DFT results

PBE predicts that Ga$_5$AlN$_6$ (P31m) has a length of lattice vector a of 5.547 Å and a cell length c of 5.211 Å.